DFT results

Crystal, Space group, Case, Method, Remark, Log10 of the vacancies per host atom needed to trap half of the H (100 °C), Log10 of the vacancies per host atom needed to trap half of the H (400 °C), Log10 of the vacancies per host atom needed to trap half of the H (800 °C)
NbC, Fm-3m, H bound to the C vacancy, RPBE on rescaled r2SCAN geometries, not checked against measurements, -28.4, -15.7, -9.9
TiC, Fm-3m, H bound to the Ti vacancy, r2SCAN, "not checked against measurements; the lone vacancy reconstructs, with host C displaced off the lattice sites", -25.8, -14.3, -9.1
RuTi, Pm-3m, H bound to the Ti vacancy, r2SCAN+rVV10 on rescaled r2SCAN geometries, "not checked against measurements; it has a very soft mode at the vacancy, so its vibrations are rough", -14.5, -8.3, -5.5
Ni3Al, Pm-3m, H bound to the Al vacancy, PBEsol on rescaled r2SCAN geometries, "not checked against measurements; run without spin, though r2SCAN would give the crystal moments; run without spin, though it lies lower with spin", -6.5, -4.5, -3.6
IrO2, P4_2/mnm, H bound to the O vacancy, r2SCAN, not checked against measurements, -13.2, -7.4, -4.7
TaN, P-6m2, H trapped at a vacancy of N, r2SCAN, not checked against measurements, -9.3, -5.6, -4.0
Ru, P63/mmc, H trapped at a vacancy, RPBE on rescaled r2SCAN geometries, not checked against measurements, -6.4, -3.7, -2.5
Mo3Al, Pm-3n, H bound to the Al vacancy, r2SCAN, not checked against measurements, -13.8, -7.9, -5.2